WC run on cubic Al4AsP3 (space group P-43m) (remark: doubtful: it includes the strain energy of another functional's geometry) finished: energy of mixing from AlAs and AlP in the F-43m structure = 5.165 meV/atom